Computed values

transition-state theory on optB88-vdW//r2SCAN+rVV10 run on amorphous SiO2 with 4.1 OH/nm², methoxytrimethylsilane adsorbed, slab cell with a surface area of 1.45 nm² (remark: not checked against measurements; one patch of a glass that a learned potential made; the slab has a lower form) finished: activation energy for molecular desorption from the Arrhenius equation at 250 °C = 1.15 eV, decadic logarithm of the molecular desorption rate constant in s⁻¹ at 150 °C = 4.5, decadic logarithm of the molecular desorption rate constant in s⁻¹ at 250 °C = 7.1, decadic logarithm of the molecular desorption rate constant in s⁻¹ at 350 °C = 8.9, decadic logarithm of the molecular desorption rate constant in s⁻¹ at 450 °C = 10.2
transition-state theory on rev-vdW-DF2//r2SCAN+rVV10 run on amorphous Si3N4 film surface with NH2 and NH site densities of 4.3 and 4.3 nm⁻², respectively, MoCl5 adsorbed on a full inhibitor layer of 2,2,6,6-tetramethyl-3,5-heptanedione (enol) (bound by Hthd + NH2* → C11H19O2* + NH3; 1.7 per nm²), slab cell with a surface area of 1.16 nm² (remark: not checked against measurements; its electronic state is in doubt; one patch of a glass that a learned potential made; the slab has a lower form; with estimated vibrations) finished: activation energy for molecular desorption from the Arrhenius equation at 400 °C = 0.56 eV, decadic logarithm of the molecular desorption rate constant in s⁻¹ at 250 °C = 11.0, decadic logarithm of the molecular desorption rate constant in s⁻¹ at 400 °C = 12.2, decadic logarithm of the molecular desorption rate constant in s⁻¹ at 550 °C = 12.9